Simulation summary

Crystal  Symmetry  Case  Method  Remark  Electron work function [eV]
Ta<sub>3</sub>TiC<sub>4</sub>  -  thin film exposing the (11-20) face, ~8 Å slab cut parallel to {110} of the cubic parent structure, with Nb occupying the outermost Ta sites  DFT (r2SCAN)  -  3.71
Ir<sub>2</sub>Co<sub>2</sub>NiAl<sub>5</sub>  -  thin film exposing the (110) face, film thickness ca. 8 Å, Miller indices {101} referred to the underlying tetragonal lattice  PBEsol+SOC  -  4.48
hexagonal Nb<sub>4</sub>AuSiC<sub>2</sub>  P-6m2  (11-20) facet, d<sub>slab</sub> = 4.8 Å  DFT (PBEsol)  -  4.09
trigonal Sc<sub>3</sub>HfSn<sub>2</sub>C<sub>2</sub>  P3m1  (11-20) facet, d<sub>slab</sub> = 6.7 Å  DFT (PBEsol)  -  3.00
Nb<sub>5</sub>Ni  -  thin film exposing the (010) face, ~13 Å slab cut parallel to {110} of the cubic parent structure, with Ti occupying the outermost Nb sites  DFT (r2SCAN)  -  4.47
cubic CuAuSn  F-43m  (110) facet, d<sub>slab</sub> = 8.6 Å  r2SCAN+SOC  doubtful  4.59
hexagonal GdNiAl  P-62m  (10-10) facet, d<sub>slab</sub> = 5.9 Å  PBEsol+SOC  -  2.89
TaCo<sub>2</sub>Ni  -  thin film exposing the (100) face, thickness ≈ 9 Å, Ru substituted for the outermost Co  HISS  doubtful  4.46
Sr5MgIn4  -  (110) film, about 9 Å thick, with Ga for the outermost In  DFT (r2SCAN)  -  3.04
GeP  -  neutral P vacancy (V<sub>P</sub>) in a sheet, 48-atom supercell  DFT (r2SCAN)  doubtful: a missing or small moment may come from starting with too little spin, or none  5.25
tetragonal TaIr<sub>2</sub>Cu  I4/mmm  (100) facet, d<sub>slab</sub> = 4.0 Å  DFT (PBEsol)  -  5.14
tetragonal TaRh  P4/mmm  (101) facet, d<sub>slab</sub> = 18.2 Å  MVS  -  4.44
WMoVSe6  -  sheet  DFT (PBEsol)  -  5.24
PdZrSb2  -  (100) film, about 8 Å thick (on the ordered crystal's own axes), with Sn for the outermost Sb  DFT (PBEsol)  -  4.26
LaIr4Ge6  -  (001) film, about 9 Å thick (on the ordered crystal's own axes), with Si for the outermost Ge  rev-vdW-DF2  -  5.09
UPt  R-3m  (11-20) surface, 7.1 Å film  PBEsol+SOC  -  3.73